DFT results

formula & space group & case & method & remark & result \\
\hline
4H-SiC & - & vacancy-assisted diffusion of substitutional B on C sites, path: the lowest for long-range travel within one plane, charge -1 & DFT (r2SCAN) & not checked against measurements & migration barrier 4.21 eV \\
yttrium-doped Hf$_{0.5}$Zr$_{0.5}$O$_{2}$ in the polar Pca2_1 phase, Y on 6.25% of cation sites with compensating V_O on 1.56% of O sites & - & ε$_{biax}$ = +1%, (001) film, one Hf$_{15}$Zr$_{15}$Y$_{2}$O$_{63}$ SQS, monodomain, axes: 1 long, 3 along P (P = 0 in fluorite) & DFT-PBEsol & not checked against measurements & piezoelectric constant e33 -1.59 C/m²; piezoelectric constant e31 -1.77 C/m²; piezoelectric constant e32 -1.56 C/m²; piezoelectric constant e15 -0.33 C/m²; piezoelectric constant e24 0.61 C/m² \\
tetragonal (P42/nmc) Hf0.5Zr0.5O2 with La on 6.25% of the cation sites, Si on 3.12% of the cation sites and compensating vacancies on 1.56% of the O sites & - & stress-free, one quasi-random Zr15Hf14La2SiO63 cell & DFT (r2SCAN) & not checked against measurements; the tetragonal cell is distorted, and is tetragonal only on average & mean optical permittivity 4.81 \\
ZrSi$_{2}$ & Cmcm, no. 63 & vacancy-mediated Zr self-diffusion jump, 3.64 Å hop along (0, -0.21, -0.5) in fractional coordinates & DFT-PBEsol & not checked against measurements; another atom leaves its site on the way & energy barrier 5.29 eV \\
bare m-HfO$_{2}$($\bar{1}$11) surface & - & surface Hf atom (bonded to 6 O, and to Cl of the adsorbate; 1.2 Å below the adsorbate-free surface's top heavy atom; one of 5 alike) beside reacted Si2Cl6 (split into Cl4Si2 (on Hf and O) and 2 × Cl (on Hf)), surface coverage 0.76 nm⁻² & PBEsol ΔSCF on r2SCAN+rVV10 geometries & its lab check passed, but had no case like this; its calibration, in a metal, may not carry over; other products may be lower; less sure for a transition metal in a compound & core-level Hf 4f7/2 binding energy (from the vacuum level of the adsorbate-free surface, calibrated to one measured line) 21.36 eV \\
Si & - & $\mathrm{W_{i}}$ defect, most stable geometry for each charge state & DFT (r2SCAN) & - & isotropic principal value of the elastic dipole (positive if it expands the crystal) (charge 0) 1.4 eV \\
the gas-phase dissociative electron attachment e⁻ + InH3(NHMe2) → InH3⁻ + HNMe2 & - & - & CCSD(T)//ωB97X-D3(BJ) & not checked against measurements & thermochemical threshold energy at 0 K 0.39 eV \\
the reaction Pt(CH2CHCH2)(CH2CCH2)* → Pt(CH2CHCH2)* + CH2CCH2* on Pt(111) & - & - & RPBE//rev-vdW-DF2 & the saddle has no imaginary mode on a rigid slab & activation barrier from the adsorbed reactant 0.40 eV \\
surface reaction Ta(CH$_{3}$)(NH)Cl$_{2}$(ads) + H(ads) → Ta(NH)Cl$_{2}$(ads) + CH$_{4}$(ads) on N-terminated ε-TaN(10$\bar{1}$1) & - & - & rev-vdW-DF2 & the barrier may be far too high, as the path may not begin at the reactant's lowest pose & Ta-C distance in the transition state (breaking bond) 2.31 Å; C-H distance in the transition state (forming bond) 1.45 Å; magnitude of the transition state's imaginary frequency (rigid slab) 987 cm-1; net Bader charge on the adsorbate in the transition state -0.76 e; zero-point correction to the forward barrier -0.01 eV \\
nitrogen substituting for oxygen in amorphous InGaZnO$_{4}$ with a low density of 5.53 g/cm³ & - & O site with Ga–O = 1.90 Å, Zn–O = 2.02, 2.12 Å and In–O = 2.11 Å before defect formation & hybrid DFT (HSE06) & a learned potential made the glass; not checked against measurements, and a related check on crystals missed; one site in one model & transition level above valence band (+1/-1) 1.77 eV \\
NaCl & Fm$\bar{3}$m, no. 225 & (1 1 0) facet, 15.8 Å thick slab, stepped cleavage, 5.60 × 7.92 Å surface cell, Na atom 2.00 Å below the topmost atom & DFT (r2SCAN) & - & Bader charge 0.88 e; shortest Na-Cl distance 2.73 Å \\
the reactant complex of the gas-phase reaction Al(CH3)3 + cyclo[NHSiH2NHSiH2] → Al(cyclo[NSiH2NHSiH2])(CH3)2 + CH4 & - & singlet; second reactant: a molecular model of a silazane ring of two Si; surface modeled: silicon nitride & ωB97X-D3(BJ) & - & total Hirshfeld charge on the first reactant's atoms -0.29 e \\
the gas-phase reaction W(O)HF3 → WOF2 + HF & - & - & r2SCAN-D4//PBE0-D3(BJ) & not checked against measurements & activation enthalpy at 298 K (one step) 229.1 kJ/mol \\
tetragonal P42/nmc HfO$_{2}$ with Te substituting 6.25% of the cations & - & σ = 0, single SQS configuration, Hf$_{30}$Te$_{2}$O$_{64}$ & r2SCAN+rVV10 & the tetragonal cell is distorted, and is tetragonal only on average & mean Born effective charge of Te 5.28 e; mean Born effective charge of Hf 5.25 e; mean Born effective charge of O -2.63 e \\
SiMe2(NMe2)2 adsorbed on bare RuO2(110) & - & molecularly adsorbed at 0.85 per nm² & r2SCAN+rVV10 & the slab's magnetism is unchecked; the slab's magnetism is probably much exaggerated; at best metastable, as a reacted form is lower in r2SCAN+rVV10 & net Bader charge on the adsorbate 0.36 e; work function change on adsorption -1.52 eV; magnitude of the adsorbate's Hirshfeld spin moment 0.00 μB \\
amorphous SiO$_{2}$ with a surface OH density of 4.1 nm⁻² & - & band of the antisymmetric Si-O stretch of O bonded to C and Si (mixed with the skeletal bend at Si bonded to C and three O; one mode per cell) at the reacting site after the step O-H* + SiPh(OMe)3 → O-SiPh(OMe)2* + MeOH, cell area 1.5 nm² & DFT-PBEsol & not checked against measurements; one small patch, and a learned potential made the glass; the product may have lower forms; rough, from few k-points & infrared intensity (per cell, summed over both in-plane directions) 180 km/mol \\